* C in Fd-3m, B on C's site next to a vacancy of C, in its lowest form at each charge: DD-r2SCAN lowest principal value of the force dipole tensor at defect charge q = 0 (positive when it dilates the crystal) -1.4 eV, second-largest principal component of the elastic dipole tensor for charge state 0 (positive if the defect expands the lattice) 3.8 eV, maximum eigenvalue of the elastic dipole tensor Pij for q = 0 (positive = expansive) 13.3 eV
* indium gallium zinc oxide in P2/m, No. 10, F in an interstitial position adjacent to a F dopant on an O site, ordered cations, ground-state configuration in each charge state: DFT-HSE06 (remark: the supercell may bias an open shell's anisotropy; not checked against measurements) lowest of the three principal elastic dipole components, charge +1, Fermi level pinned to the VBM (positive = lattice dilation) 12.2 eV, intermediate principal value of the force dipole tensor (elastic dipole, positive for dilation of the crystal) in the +1 charge state, EF at the valence band top 14.4 eV, maximum principal elastic dipole, charge +1, EF − E_VBM = 0 (positive for expansion) 17.4 eV
* monoclinic zirconium(IV) oxide, O interstitial adjacent to a Si dopant on a Zr site, ground-state structure at each charge state q: DD-r2SCAN (remark: the supercell may bias an open shell's anisotropy; not checked against measurements) lowest of the three principal elastic dipole components, charge +1, Fermi level pinned to the VBM (positive = lattice dilation) -9.9 eV, intermediate principal value of the force dipole tensor (elastic dipole, positive for dilation of the crystal) in the +1 charge state, EF at the valence band top -4.8 eV, maximum principal elastic dipole, charge +1, EF − E_VBM = 0 (positive for expansion) 11.3 eV
* 4H-carborundum in P6₃mc, No. 186, O dopant on a C site adjacent to a N dopant on a C site, ground-state structure at each charge state q: DD-r2SCAN (remark: the pair may not be bound; not checked against measurements) lowest of the three principal elastic dipole components, charge +2, Fermi level pinned to the VBM (positive = lattice dilation) -13.7 eV, intermediate principal value of the force dipole tensor (elastic dipole, positive for dilation of the crystal) in the +2 charge state, EF at the valence band top -3.7 eV, maximum principal elastic dipole, charge +2, EF − E_VBM = 0 (positive for expansion) 12.3 eV